Computed values

According to r²SCAN, a P(N) center (4-fold site) in Ba5TaN4F2 in Cm (sublattice concentration 1/12) has a substitutional energy of 0.20 eV.

According to r²SCAN, a Hg(Zn) center in ScHf2Rh4Zn in R-3m (sublattice concentration 1/4) has a substitutional energy of 0.89 eV.

At the r²SCAN+SOC level, a Br(N) center (site 1 of 2) in β-ditantalum nitride (sublattice concentration 1/9) shows a substitutional energy of 9.26 eV.

At the r²SCAN+SOC level, Sb substituting for Si (3-fold site) in La2CuSi2 in C2/m (1 in 12) (remark: doubtful: it includes the strain energy of another functional's geometry) shows a substitutional energy of -0.29 eV.

At the HSE06 level, a Ca(K) center in KSrSb in P63/mmc (sublattice concentration 1/16) (remark: doubtful) shows a substitutional energy of 0.63 eV.

According to r²SCAN+rVV10, a Li(Ta) center in TaSi2 (tantalum disilicide) in P3212 (sublattice concentration 1/9) has a substitutional energy of 2.45 eV.

At the PBEsol level, a P(Ga) center in chalcopyrite copper gallium sulfide in I-42d (sublattice concentration 1/8) shows a substitutional energy of 2.91 eV.

At the mBEEF level, Ge substituting for Sb in Sc3Hf2Sb3 in P63/mcm (1 in 12) (remark: doubtful: it includes the strain energy of another functional's geometry) shows a substitutional energy of 0.21 eV.

According to PET-MAD-S 1.6 (machine-learned potential), a Bi(Sb) center in famatinite-type Cu3SbSe4 (sublattice concentration 1/4) has a substitutional energy of 0.10 eV.

According to r²SCAN, a Sb(Nb) center in C15 NbCo2 (sublattice concentration 1/8) (remark: doubtful: the cells may be in different spin or electronic states, so their differences needn't come from the stated change) has a substitutional energy of 0.61 eV.

According to PBEsol, Cu substituting for Zn in Sc4AuZnGa2 in R-3m (1 in 4) has a substitutional energy of 0.25 eV.

According to PBEsol, a P(N) center (next to 5 Ti and 1 Zr) in ZrTi4N5 in I4/m (sublattice concentration 1/15) has a substitutional energy of 3.70 eV.

According to rVV10, an Y(Hf) center in HfZr3STe7 in P3m1 (sublattice concentration 1/4) has a substitutional energy of -0.88 eV.

According to BEEF-vdW, V substituting for Nb (next to 12 Co, 1 Nb and 3 W) in TaNb2WCo8 in P3m1 (1 in 6) (remark: doubtful: it includes the strain energy of another functional's geometry) has a substitutional energy of 0.38 eV.

According to HSE06, a Zn(Al) center in Au5Al2 in P-1 (sublattice concentration 1/8) has a substitutional energy of 0.43 eV.

At the PET-OMat-S (machine-learned potential) level, Al substituting for Zn in ZnNi2Se4 in I41/amd (1 in 4) shows a substitutional energy of -0.41 eV.

At the r²SCAN level, a Zr(Cu) center (site 2 of 2) in Cu2ZnGeTe4 in I-4 (sublattice concentration 1/8) shows a substitutional energy of -0.04 eV.

According to BEEF-vdW, a Fe(Cr) center in Ta3Mo4Cr in P4/mmm (sublattice concentration 1/4) (remark: doubtful: it includes the strain energy of another functional's geometry) has a substitutional energy of 0.34 eV.

According to PBEsol, a Sb(W) center in WGe2 (tungsten digermanide) in I4/mmm (sublattice concentration 1/9) has a substitutional energy of 3.69 eV.

At the MACE-MPA-0 (machine-learned potential) level, a Co(Ni) center in MgNiSn2 in Cmmm (sublattice concentration 1/9) shows a substitutional energy of 0.46 eV.

At the MACE-MPA-0 (machine-learned potential) level, a Cl(Se) center (3-fold site) in As2SSe2 in C2/m (sublattice concentration 1/12) (remark: doubtful: it includes the strain energy of another functional's geometry) shows a substitutional energy of -0.64 eV.

According to vdW-DF2, a Zn(Cu) center in BaNiCu2 in R-3m (sublattice concentration 1/16) (remark: doubtful: it includes the strain energy of another functional's geometry) has a substitutional energy of -0.22 eV.

At the HSE06 level, a Cd(Mg) center in MgRh2Al in P4/mmm (sublattice concentration 1/8) shows a substitutional energy of 0.94 eV.

At the PBEsol level, a Pb(In) center in AuAg3In in R3m (sublattice concentration 1/7) shows a substitutional energy of 0.54 eV.